Calculated properties

Compound, Symmetry, System, Functional, Remark, Result
α-Al2O3, -, "defect pair of Si incorporated on the Al sublattice and C incorporated on the O sublattice, charge +2, spin 1/2, about C1 symmetry, nucleus: O with 1 Si at 1.78 Å and 3 Al at 1.86 to 2.13 Å, 2.63 Å from the atom with the most spin", DD-PBE0 on HSE06 geometries, "the sign means little, as η is near 1", ¹⁷O quadrupole coupling constant 3.57 MHz
β-Si3N4(0001) with 6.0 NH2/nm² and 6.0 NH/nm², -, "band of the C-H stretch of CH2 bonded to two C (the higher in wavenumber of 2 such; one mode per cell) at the reacting site after the step Ru(chd)(CO)3 → Ru(chd)(CO)2* + CO (chd = 1,3-cyclohexadiene), cell covering 1.5 square nanometres", r2SCAN+rVV10, such values missed their lab check in r2SCAN+rVV10; the product may have lower forms, harmonic wavenumber 3057 cm-1; 0→1 transition wavenumber (Morse oscillator estimate) 2919 cm-1; harmonic wavenumber after deuteration (H → D) 2254 cm-1
cubic Ru, Fm-3m, "(001)[110] shear loading, all other σ_ij = 0", r²SCAN, -, frequency of the softest non-translational phonon mode in a small supercell under 3.5% shear strain (negative values denote imaginary modes) 2.50 THz
"zinc- and zirconium-codoped wurtzite AlN, with 8.33% and 8.33% of cation sites occupied, respectively", -, "(0001) film, 0% biaxial strain, Al40Zn4Zr4N48 SQS cell, homogeneous polarization switching via the h-BN-like structure", r²SCAN, the same calculation in r2SCAN+rVV10 missed its lab check; real films switch at far lower fields, "intrinsic coercive field for forward switching, from the steepest slope of the energy path 30.9 MV/cm; intrinsic coercive field from max. dE/dP along the path, backward switching 31.0 MV/cm"
cubic gallium aluminum phosphide GaAl3P4, P-43m, "Be incorporated on the Al sublattice, ordered alloy, elemental reference states for all atomic chemical potentials", HSE06, not checked against measurements, formation energy with the Fermi level at midgap 1.07 eV; most stable charge state with the Fermi level at midgap -1 e; formation energy in the -1 charge state with the Fermi level at the valence band maximum 2.22 eV
reactant complex of the gas-phase abstraction Ti(CH3CH(CH3)O)4 + CH3 → Ti(CH3CH(CH2)O)(CH3CH(CH3)O)3 + CH4, -, doublet spin state, PW6B95-D3(BJ)//ωB97X-D3(BJ), not checked against measurements, relative enthalpy at 298 K (vs. separated reactants) -8.1 kJ/mol
Ge, -, "substitutional Mo impurity, at the measured lattice, charge 0, spin 1, about Td symmetry, nucleus: Mo with 4 Ge at 2.48 to 2.49 Å, part of the defect and with the most spin", PBEsol on HSE06 geometries, not checked against measurements, eQV_zz/h for ⁹⁵Mo 0.00 MHz
"heavily As-doped diamond (Fd-3m, doping concentration 5.5 × 10²¹ cm⁻³, 3.12% of C lattice sites)", -, "periodically repeated neutral dopants, lattice constants fixed at the undoped r2SCAN values, no SOC", HSE06 on r2SCAN geometries, not checked against measurements, "dopant-induced VB edge shift (host-core reference) 0.006 eV; valence-band-edge spectral weight after doping 95 %; projection of the VBM state onto As 5.0 %; shift of the conduction band minimum on doping, referenced to the host atomic cores -0.471 eV; Bloch spectral weight of the CB edge 95 %; atom-projected weight of As at the conduction band edge E_C 15 %"
amorphous indium-zinc oxide (1:1 In:Zn), -, "O atom (bonded to 3 In and 1 Zn at 2.02 to 2.37 Å), defect-free, melt-quenched sample 6", r2SCAN with semicore states, such values missed their lab check; a learned potential made the glass, ¹⁷O quadrupole coupling C_Q (eQV_zz/h) 3.19 MHz
wurtzite AlN, P63mc, "Mg on Al's site next to Sc on Al's site, charge 0, spin 1/2, about Cs symmetry, nucleus: Sc with 4 N at 2.04 to 2.05 Å, part of the defect, 4.98 Å from the atom with the most spin", HSE06, transition-metal guests' couplings missed their lab check, isotropic ⁴⁵Sc hyperfine coupling constant A_iso 11.8 MHz; b(⁴⁵Sc) (where A_∥ = a + 2b) 2.40 MHz
bilayer of H-WSTe (S-W-Te from the bottom) on H-WSTe (Te-W-S from the bottom) in AbA BcB stacking, -, "site order: bottom to top, uppercase = anion", rev-vdW-DF2 with spin-orbit coupling, not checked against measurements, VB splitting at K (top two bands) 88 meV; electrostatic potential offset Δφ of the upper layer relative to the lower (averaged over atomic positions) -86.5 mV
bare W(110) surface, -, "ordered monolayer of the carboxylic acid C12H24O2 (R-COOH → RCOO* + ½ H2, R = undecyl), surface density 4.04 molecules per nm², 2 in each cell", rev-vdW-DF2, "not checked against measurements; a carboxylate has bent over, and binds through its carbon too", monolayer formation energy per molecule from the uncoated substrate and the vapor (negative values favorable) -2.96 eV; monolayer formation energy per unit area from the uncoated surface and the gas (negative if favourable) -12.0 eV/nm²
HCOOH* dissociation to HCOO* and H* on the Mo(110) surface with 2.3 preadsorbed EtCp ligands per nm², -, 1.75 nm² of surface per periodic cell, harmonic transition-state theory on RPBE//rev-vdW-DF2, -, "log10(k_1/s⁻¹), forward step, T = 200 °C 9.9; log10(k_1/s⁻¹), forward step, T = 300 °C 10.5; log10(k_1/s⁻¹), forward step, T = 400 °C 10.9; base-10 logarithm of the per-site reverse rate constant in s⁻¹ at 300 °C and unit coverages 4.1"
amorphous In-Ga-Zn oxide (In:Ga:Zn = 3:2:1), -, "O atom (bonded to 3 In and 1 Zn; 3.62 Å from the defect) at interstitial H (charge -1; as a hydroxyl; nearest metals Ga at 2.3 Å, In at 2.5 Å, Ga at 2.5 Å, In at 2.6 Å and In at 2.9 Å)", HSE06 on r2SCAN geometries, "such values missed their lab check; a learned potential made the glass; metals trap two of the electrons, and in HSE06 such forms are almost never as stable as charge +1; includes a lasting rearrangement of the glass", ¹⁷O quadrupole coupling C_Q (eQV_zz/h) 1.96 MHz
freestanding anatase (I41/amd) TiO2 (101) slab with 6 cation layers, -, "(2×1) slab cell, clean, 2 Lu-for-Ti substitution and 1 V_O per 39 Å² surface unit cell, dopants in the surface cation plane", PBEsol on r2SCAN+rVV10 geometries, the same calculation in r2SCAN+rVV10 missed its lab check, "Lu segregation energy from the middle of the slab, negative values favourable -0.038 eV per Lu"
3C-SiC, F-43m, "Ga incorporated on the C sublattice, q = +1, S = 2/2, without phonon–carrier scattering, n_def = 1×10²⁰ cm⁻³", PBEsol (partly with r2SCAN force constants) + T-matrix and Boltzmann transport, "the same calculation in r2SCAN missed its lab check on dopants that give free carriers; the defect's scattering is probably a little low; leaves out scattering by the defect's spin or reorientation; may not be converged in the phonon mesh; rough, as its electronic state depends on the k-points; sensitive to a small gap between the defect's levels", κ_ph at T = 200 K 208 W/(m K); κ_ph at T = 400 K 125 W/(m K); κ_ph at T = 600 K 92.2 W/(m K)
amorphous In-Ga-Zn oxide (In:Ga:Zn = 2:3:1), -, "O atom (bonded to 2 In, 1 Ga and 1 Zn at 1.90 to 2.40 Å), defect-free, quenched sample 8", r2SCAN with semicore states, such values missed their lab check; a learned potential made the glass, ¹⁷O quadrupole coupling C_Q (eQV_zz/h) 3.86 MHz
non-crystalline SrTiO3, -, "reaction Ti-O + HF → Ti-F + H-O of one molecule with one Ti-O bond, at one 1.84 Å bond picked for a low product, with the attacked Ti bonded to 5 O, and the leaving O to 1 Ti and 4 Sr at angles of 89°, 95°, 105° and 159° to the bond", rev-vdW-DF2 on r2SCAN+rVV10 geometries, the same calculation in r2SCAN+rVV10 missed its lab check on reaction energies; a learned potential made the glass; other bonds change too; the search is unsure in glasses with a metal; the molecule falls apart with no barrier; the attacked bond doesn't fully break, "energy of reaction from the separated gas molecule and glass, negative when energetically favored -1.92 eV"
RhCl(CO)2 + GeH4 → RhH(CO)2 + GeH3Cl (gas-phase ligand exchange), -, -, ωB97X-D3(BJ), -, "singlet TS entropy with respect to the isolated reactants (step 1 of 2, 298 K, 1 bar) -153.9 J/(mol K); zero-point correction to the barrier measured from the separated reactants for step 1 of 2 on the singlet pathway 6.2 kJ/mol"
rutile TiO2, P42/mnm, "Tc incorporated on the Ti sublattice, charge -1, spin 1, about D2h symmetry, nucleus: Tc with 6 O at 2.00 to 2.05 Å, part of the defect and with the most spin", r2SCAN on HSE06 geometries, -, Voronoi spin population of the atom 1.661 electrons
amorphous Al2O3/amorphous InGaZn4O7 heterostructure, -, Al atom (bonded to 4 O at 1.74 to 1.89 Å; 2.6 Å from the defect's centre; 2.2 Å into the amorphous Al2O3 from the interface) at interstitial O (charge 0; 1.4 Å into the amorphous Al2O3 from the interface) in a stack, r2SCAN ΔSCF on HSE06 geometries, atoms' shifts narrowly missed their lab check; one small model of the interface; includes a wider rearrangement of the stack; atoms move off their sites; the frozen core made Al's shifts 12% off in test molecules, Al 2p binding energy shift relative to the average inside the defect-free amorphous Al2O3 0.84 eV
gas-phase reaction Hf(CH3O)3Cp + Si(OH)3(Si(OH)3) → Hf(Si(OH)3)(CH3O)2Cp + Si(OH)3(OCH3), -, "second reactant: a molecular model of an oxygen vacancy, which is an Si-Si bond; surface modeled: silica", ωB97M-V on a saddle from the learned potential OrbMol-v2, not checked against measurements; DFT didn't confirm this saddle, "transition-state energy without ZPE or thermal corrections vs. the free reactants (singlet route, step 2 of 2) -27.6 kJ/mol"
the gas-phase dissociative ionization e⁻ + MgCp(iPr) → Mg(iPr) + Cp⁺ + 2 e⁻, -, -, r2SCAN-D4//ωB97X-D3(BJ), not checked against measurements, 0 K thermochemical limit for the reaction 11.60 eV
the reaction AlH2(CH3O)* → AlH(CH3O)* + H* on Al-terminated D023-ZrAl3(110), -, -, optB88-vdW//rev-vdW-DF2, the same calculation in rev-vdW-DF2 missed its lab check, "activation energy from the adsorbed reactant 0.28 eV; transition-state level on the energy profile, with the gas-phase reactant as zero -2.20 eV"
aqueous cleavage of the Si-O bond of SiF3-OAl(OH)3⁻ (a cluster model of a silicate of Al) by water (helped by H3PO4), -, "associative attack at 1 molar etchant, with 3 more water molecules included explicitly", PBE0-D3(BJ)/SMD//B3LYP-D4, "this method missed its lab check; includes the metal's uptake of water; the metal may hold too few waters; forms with a further bridge, which can be much lower, were left out", "ΔG(INT3, adduct) vs. separated reactants at 25 °C 8.9 kJ/mol; G_rel of the 4th intermediate (adduct, 25 °C, separated reactants as reference) 13.2 kJ/mol; relative free energy of the product complex (PC) at 25 °C, with the sum of the isolated reactants set to zero -2.8 kJ/mol"
amorphous indium-gallium oxide (1:2 In:Ga), -, "In atom (bonded to 6 O; 2.46 Å from the defect) (the higher in coupling of 2 such) at interstitial H (charge +1; as a hydroxyl; nearest metals In at 2.5 Å, In at 2.5 Å, In at 2.7 Å, Ga at 2.7 Å and Ga at 2.7 Å)", r²SCAN, "such values missed their lab check, which had only other elements; a learned potential made the glass", C_Q (e²qQ/h) of ¹¹⁵In -90 MHz; η (EFG) 0.17
BCl3 adsorbate on Cl-modified α-cristobalite SiO2(101) (Cl: 4.9 nm⁻²), -, "adsorbed without dissociation, 0.61/nm²", ωB97M-V//r2SCAN+rVV10, not checked against measurements, E_ads (negative for stable adsorption) -0.35 eV
pristine (100) face of ZrN, -, "ordered monolayer of the amine C8H19N (R-NH2 → RNH2*, R = octyl), surface density 3.82 molecules per nm², 2 in each cell", optB88-vdW on rev-vdW-DF2 geometries, not checked against measurements, monolayer formation energy per molecule from the uncoated substrate and the vapor (negative values favorable) -1.88 eV
the aqueous oxidation of the Si-Ge bond of SiH(GeH3)(OH)-GeH3 (a cluster model of SiGe) by H2SO5, -, "3 further explicit waters, etchant at 1 mol/L, its parts already together, multistep oxidation", ωB97M-V/C-PCM//B3LYP-D4, "this method missed its lab check; probably too high, as this functional overestimates saddles with a long O-O bond", "Gibbs energy of the third transition state relative to the separated reactants (Si-O forms, Ge-O forms, Si-Ge breaks, O-O breaks and H transfer, 25 °C) 103.8 kJ/mol"
perovskite-phase BaTiO3 with Na occupying 2 of the Ba sites and Ta occupying 2 of the Ti sites in 8 formula units, -, "single SQS, zero stress, space group Cm, pseudocubic a ≤ b ≤ c", PBEsol on r2SCAN+rVV10 geometries, not checked against measurements, average titanium Born charge along a 6.47 e; average Z*_bb(Ti) 6.47 e; mean cc component of the Born effective charge tensor of Ti 5.82 e; average tantalum Born charge along a 8.07 e; average Z*_bb(Ta) 8.07 e; mean cc component of the Born effective charge tensor of Ta 7.71 e
"wurtzite CaO in which 8 Ca atoms are replaced by Be, in 16 formula units", -, "one special quasirandom structure, stress-free", r2SCAN+rVV10, not checked against measurements; the rock-salt cell is probably only metastable; the rock-salt cell is partly reconstructed; the wurtzite cell is probably only metastable; the wurtzite cell's phonons weren't tested, energy relative to the B1 phase -12.6 meV per formula unit
six-coordinated surface site of ScF3(100), -, "ligand transfer F* + SiCl4 → Cl* + SiFCl3, which hands Cl to a top Sc atom (originally bonded to 6 F), simulation cell with a 1.62 nm² cross-section parallel to the surface", HSE06-D3(BJ)//r2SCAN+rVV10, not checked against measurements, energy of the deepest minimum found relative to the separated reactants -1.23 eV; reaction energy from the deepest bound state found to the separated products 0.84 eV